DFT results

AuInS2 (P42/m, #84), +1% biaxial strain in the (001) plane, other dimensions held / GGA-PBEsol (remark: doubtful: it relaxed to a cell whose proportions differ from the given one's by over 8%) / calculated minimum direct band gap: 2.887 eV
Rb3K2LiSb2 (R-3m) / DD-RSH-CAM+SOC / calculated minimum direct band gap: 1.542 eV
Ta3NbO10 (P1), +3% uniaxial strain along [100], other dimensions held / DD-RSH-CAM / calculated minimum direct band gap: 5.257 eV
Ca2TiO3F2 (P4/nmm, #129), on the lattice of Sr2TiO3F2 / HSE / calculated minimum direct band gap: 4.575 eV / harmonic mean of the directional hole effective masses: 1.398 mₑ
Li3LaAs2 (P-3m1, #164) / HSE / calculated minimum direct band gap: 1.389 eV / median of the optical transition energies: 3.844 eV
zinc-blende GaN (F-43m), -1.6% uniaxial strain along [110] / HSE / calculated minimum direct band gap: 3.036 eV / harmonic mean of the directional hole effective masses: 0.448 mₑ / total energy per atom referenced to zero strain: 2.870 meV atom⁻¹ / uniaxial stress (+ tensile, − compressive): -5.001 GPa [observed: unstrained GaN (P63mc): hole mass = 0.6 m_e (300 K); unstrained GaN (cubic, F-43m): band gap = 3.3 eV]
C13H10N4O5 (C2, #5) / r2SCAN+rVV10 / calculated minimum direct band gap: 2.094 eV
ZnTe (P42/mnm, #136) / HSE / calculated minimum direct band gap: 2.427 eV [observed: ZnTe (cubic, F-43m): band gap = 2.2 eV (298 K)]
vacancy-ordered double perovskite Cs2TeBr6 (Fm-3m) / DD-r2SCANH / calculated minimum direct band gap: 3.898 eV
Bi2O2Te (I4/mmm), +3% shear strain between [100] and [001] / HSE12s / calculated minimum direct band gap: 1.687 eV
Cs2InH4F (P4/mmm, #123) / GGA-PBEsol / calculated minimum direct band gap: 1.453 eV
scheelite SrWO4 (I41/a, #88) / evGW0@PBEsol / calculated minimum direct band gap: 7.092 eV
Ba2MgF6 (I4/mmm, #139), +0.75% shear strain between [001] and [100] / r²SCAN / calculated minimum direct band gap: 7.633 eV
BaPbTi2O6 (Amm2) / PBEsol0 / calculated minimum direct band gap: 3.765 eV
LiLuNiGe (F-43m) / DFT-LDA / calculated minimum direct band gap: 1.105 eV
ordered Ga0.5Al0.5As (Pmc21, #26) / GW (G₀W₀@r2SCAN) / calculated minimum direct band gap: 2.013 eV
CsTlMg2Sb2 (P-3m1, #164) / N12-SX / calculated minimum direct band gap: 0.885 eV
KNbO3 (Amm2), at 2.5 GPa / RS-DDH / calculated minimum direct band gap: 4.645 eV
ordered W0.75Mo0.25O3 (Pmm2, #25) / rev-vdW-DF2 / calculated minimum direct band gap: 0.322 eV
ordered Mg0.6Hg0.2Zn0.2Se (R3m, #160) / GGA-PBEsol / calculated minimum direct band gap: 0.643 eV
ordered PbS0.25Se0.75 (R-3m, #166), on the lattice of Ba4SSe3 / r²SCAN / calculated minimum direct band gap: 1.157 eV
LiTiRhSn (F-43m, #216) / M06-SX / calculated minimum direct band gap: 2.341 eV
ordered Mg0.25Hg0.25Cd0.5Te (R3m, #160) / HSE / calculated minimum direct band gap: 1.113 eV / harmonic mean of the directional hole effective masses: 0.205 mₑ
In2Ga2S3Te (Pm) / HSE / calculated minimum direct band gap: 1.874 eV